crystal & space group & system & functional & remark & result \\
\hline
Hf2Ti2C3N & R-3m & (11-20) surface, 4.7 Å film & DFT-HSE06 & - & calculated band gap 0.0 eV \\
intermetallic Au$_{4}$Ag$_{3}$ & No. 71 & (1 1 0) slab, 11.7-Å-thick slab & DFT (LDA) & - & electron work function 5.3 eV \\
intermetallic RuCo$_{2}$Rh$_{3}$Al$_{6}$ & No. 25 & - & MACE-MPA-0 (machine-learned potential) & - & formation energy -0.9 eV/atom \\
wurtzite-stannite MnCu$_{2}$GeSe$_{4}$ & - & neutral fluorine at an interstitial site (F$_{\mathrm{i}}$), supercell of 32 atoms & DFT-PBEsol & doubtful: the moment doesn't fit the electron count, so bands are partly filled on this k-mesh & electronic density of states near the Fermi level (within about 0.4 eV) 0.209 states/eV per atom; spin polarization near the Fermi level 8.12 %; total spin magnetic moment of the cell 18.86 μ_B; maximum atom-resolved spin moment 4.077 μ_B \\
Cd$_{4}$AsSe$_{2}$I & No. 121 & - & DFT-HSE06 & - & formation energy -0.6 eV/atom \\
rubidium silver gallium fluoride RbAgGaF$_{6}$ & No. 5 & (1 0 0) slab, 8.6-Å-thick slab & DFT-PBEsol & - & electron work function 6.9 eV \\
Zn$_{4}$Cd$_{4}$SSe$_{7}$ & No. 156 & neutral fluorine at an interstitial site (F$_{\mathrm{i}}$), supercell of 48 atoms & mBEEF & doubtful & total spin magnetic moment of the cell 0.222 μ_B; maximum atom-resolved spin moment 0.043 μ_B \\
Bi2Sb2S3Se3 & - & sheet & DFT-HSE06 & doubtful & electron affinity χ 4.2 eV \\
rhodium palladium selenide Rh$_{5}$PdSe$_{8}$ & No. 22 & selenium-site iodine (I$_{\mathrm{Se}}$) (next to 1 Pd and 3 Rh), 1 out of 16 & DFT-PBEsol & - & a 10.30 Å; unit-cell parameter b 10.30 Å; unit-cell parameter c 10.33 Å; average distance from the dopant site to its 4 nearest neighbors 2.603 Å; relative change in volume per atom 1.519 % \\
PbRuO3 & P21/m & - & rVV10 & - & calculated band gap 0.4 eV \\
potassium thorium oxide K$_{4}$ThO$_{4}$ & No. 12 & (0 1 0) slab, 7.5-Å-thick slab & DFT-r2SCAN & - & electron affinity χ 1.1 eV \\
sodium nickel oxide NaNiO$_{2}$ & No. 59 & (1 0 0) slab, 8.4-Å-thick slab & DFT-r2SCAN & - & ⟨d$_{NN}$⟩ 1.940 Å; slab thickness between the outermost nuclei 7.212 Å; minimum nearest-neighbour distance 1.740 Å \\